First-principles data

According to DD-r²SCAN, S on O's site next to interstitial H in monoclinic HfO2 (space group P21/c) (in its lowest form at each charge) (remark: not checked against measurements) has a lowest principal value of the elastic dipole tensor for q = -1, E_F = E_VBM (positive = expansive) of 1.7 eV, an intermediate principal value of the force dipole tensor (elastic dipole, positive for dilation of the crystal) in the -1 charge state, E_F at the valence band top of 11.1 eV and a maximum eigenvalue of the elastic dipole tensor P_ij for q = -1 and E_F = E_VBM (positive = expansive) of 22.6 eV.